## monoclinic SnSc6Ge2Se3 (C2/m)
r2SCAN results
electrons per atom (filled shells, Ge 4s): 1.5
band centre from the Fermi level (filled shells, Ge 4s): -8.25 eV
electrons per atom (filled shells, Ge 4p): 3.4
band centre from the Fermi level (filled shells, Ge 4p): -1.79 eV
electrons per atom (filled shells, Se 4p): 4.8
band centre from the Fermi level (filled shells, Se 4p): -4.33 eV

## post-perovskite PtCaO3
r2SCAN shifted to the HSE06 gap results
refractive index at 589 nm (along a): 2.57
refractive index at 589 nm (along b): 2.35
refractive index at 589 nm (along c): 2.54

## Y2Si (Cmcm)
r2SCAN results
interband ε2 (0.5 eV): 31
interband ε2 (0.75 eV): 30
interband ε2 (1 eV): 27
interband ε2 (1.25 eV): 28
interband ε2 (1.5 eV): 17
interband ε2 (2 eV): 20

## tetragonal Ga3ZnRh4Sr2 (P-4m2)
r2SCAN results
remark: metallic, and in good metals electrons carry most of the heat
bulk over shear modulus: 2.79
longitudinal sound speed: 4.51 km/s
transverse sound speed: 2.22 km/s
mean sound speed: 2.50 km/s
Debye temperature: 279 K
minimum lattice thermal conductivity: 0.70 W/(m K)

## triclinic TiIn2TlI6 (P1)
r2SCAN+U+rVV10 results
electron mass (at 24° from the normal to the ac plane): 1.6 m_e
electron mass (at 6° from [10−1]): 3.8 m_e
electron mass (at 7° from [111]): 16 m_e

## trigonal InYSrCl6 (P-31c)
r2SCAN+rVV10 shifted to the HSE06 gap results
refractive index at long wavelengths: 1.77
electronic permittivity: 3.14
refractive index at 589 nm: 1.82
birefringence at long wavelengths: 0.022
birefringence at 589 nm: 0.022
Abbe number: 24

## orthorhombic Zn2AgCu5 (Amm2)
r2SCAN results
nearest neighbours (Cu–Zn): 2.53 Å
nearest neighbours (Cu–Cu): 2.54 Å
nearest neighbours (Cu–Ag): 2.62 Å

## Zr4Ru3Rh (Pmmm)
r2SCAN results
states at the Fermi level: 0.51 per eV per atom